DFT results

[HSE06 ΔSCF on r2SCAN geometries] melt-quenched amorphous InGaZnO4 (quench rate 3 K/ps), Zn atom (neighbours O at 1.92, 1.93, 2.06 and 2.18 Å; nearest metal Zn at 2.86 Å; 2.28 Å from the defect) at an O vacancy (charge +2; the missing O was bonded to 1 In, 1 Ga and 2 Zn; nearest metals Zn at 2.1 Å, In at 2.2 Å, Zn at 2.3 Å, Ga at 2.6 Å and Ga at 3.6 Å) (remark: not checked against measurements; a learned potential made the glass; includes a lasting rearrangement of the glass; without the cell's charged background, about 0.2 eV higher per unit of positive charge): EB(Zn 2p) − ⟨EB(Zn 2p, defect-free film)⟩ = 0.65 eV